Computed values

According to DFT (r2SCAN), CaSeO4 (space group Cmce) (at 300 K) has a cubic forces at classical thermal displacements percent of harmonic of 15, a four phonon percent of heat carrying phonons scattering of 12 and a tunnelling percent of conductivity of 11. At the r²SCAN+rVV10 level, silver cadmium tin telluride (Ag2CdSnTe4) (space group I-42m) shows a mean on site force constant (Ag) of 55 N/m, a mean on site force constant (Cd) of 68 N/m, a mean on site force constant (Sn) of 142 N/m and a mean on site force constant (Te) of 105 N/m. At the r²SCAN with spin–orbit coupling level, CB electrons in calcium vanadium fluoride (CaVF7) (space group P2_1/m) (remark: The electrons are so heavy that they may hop rather than move in bands, which the calculation assumes) shows a Seebeck coefficient at 900 K (doping 1e+18 per cm³) of -876 μV/K, a Seebeck coefficient at 900 K (doping 1e+19 per cm³) of -678 μV/K, a Seebeck coefficient at 900 K (doping 1e+20 per cm³) of -479 μV/K and a Seebeck coefficient at 900 K (doping 1e+21 per cm³) of -279 μV/K. At the DFT (r2SCAN) level, Zn2TeSe (space group P3m1) shows a powder d of 21.2 pm/V, a largest d with pump and harmonic polarised alike of 47.7 pm/V and a Miller ratio of 0.095 pm/V. At the HSE06 with spin–orbit coupling level, p-type carriers in calcium bismuth hafnium oxide (CaBi2HfO6) (space group R3) (remark: The holes are so heavy that they may hop rather than move in bands, which the calculation assumes) shows a Seebeck coefficient at 300 K (doping 1e+18 per cm³) of 744 μV/K, a Seebeck coefficient at 300 K (doping 1e+19 per cm³) of 546 μV/K, a Seebeck coefficient at 300 K (doping 1e+20 per cm³) of 348 μV/K and a Seebeck coefficient at 300 K (doping 1e+21 per cm³) of 156 μV/K. At the DFT (r2SCAN) level, InAlP2 (space group P-4m2) (remark: signs depend on the cell's orientation) shows an electrons' part of the Pockels coefficient (r51) of 1.82 pm/V and an electrons' part of the Pockels coefficient (r13) of 1.85 pm/V. At the DFT (r2SCAN) level, GaKP4O12 (space group C2/m) shows a highest phonon frequency of 1344 cm-1, a highest longitudinal phonon frequency at gamma of 1333 cm-1, a mean phonon frequency of 520 cm-1, a Debye temperature of the mean phonon frequency of 998 K, a widest phonon gap of 89 cm-1 and a zero point energy of 96.8 meV/atom. According to DFT (r2SCAN), Ag5BS4 (space group Pmmn) has a mean phonon frequency of 200 cm-1, a Debye temperature of the mean phonon frequency of 383 K, a widest phonon gap of 190 cm-1, a zero point energy of 37.1 meV/atom and an isochoric specific heat at 298 K of 0.329 J/(g K). According to DFT (r2SCAN), Li13P4N10Cl3 (space group Fm-3m) (remark: has imaginary modes; without LO-TO splitting) has a top optical phonon of 1177 cm⁻¹. At the r²SCAN+rVV10 and PBEsol+U level, zinc manganese telluride (ZnMnTe2) (space group P-4m2) (remark: signs depend on the cell's orientation) shows a piezoelectric strain coefficient (d15) of 0.7 pC/N and a piezoelectric strain coefficient (d31) of 1.6 pC/N. At the DFT (r2SCAN) level, zirconium titanium nitride (ZrTiN2) (space group P4/mmm) (600 K) (remark: metallic, and in good metals electrons carry most of the heat; by r2SCAN, their part is 29 W/(m K) at 300 K; the lattice part leaves out scattering by electrons, so may be too high) shows a lattice thermal conductivity of 10 W/(m K), an isotopically pure lattice thermal conductivity of 10 W/(m K), a lattice thermal conductivity in 100 nm grains of 6.8 W/(m K), a lattice thermal diffusivity of 2.8 mm²/s, an isochoric heat capacity of 3.54 MJ/(m³ K) and a heat capacity weighted anharmonic linewidth percent of frequency of 4.2. According to DFT (r2SCAN), zirconium indium nitride (Zr2InN) (space group R-3m) has a superconducting gap of 0.13 meV, a London penetration depth of 61 nm, a coherence length of 550 nm, a Sommerfeld coefficient with phonon enhancement of 5.6 mJ/(K² mol of formula units), a states of both spins at Fermi level of 0.41 per eV per atom and a plasma energy of 3.9 eV. At the hybrid DFT (HSE06) level, Ba2In2O5 (space group C2/c) shows an electronic permittivity of 4.03, a refractive index of 2.01, a birefringence of 0.075, a reflectance below the gap of 0.112 and an electronic polarisability of 17.9 Å³ per formula unit. According to DFT (r2SCAN), Li3AlSiO5 (space group Pna21) (at 600 K) has a cubic forces at classical thermal displacements percent of harmonic of 22, a four phonon percent of heat carrying phonons scattering of 9 and a tunnelling percent of conductivity of 16. At the DFT (r2SCAN) level, CuSi2P3 (space group Imm2) (600 K) shows a frequency below which heat is carried (50%) of 56 cm-1 and a frequency below which heat is carried (90%) of 175 cm-1. According to DFT (r2SCAN), europium iridium indium germanide (EuIr4In2Ge4) (space group I-42m) (600 K) has a median free path (heat carriers) of 27 nm, a median speed (heat carriers) of 2.4 km/s and a median lifetime (heat carriers) of 9.2 ps.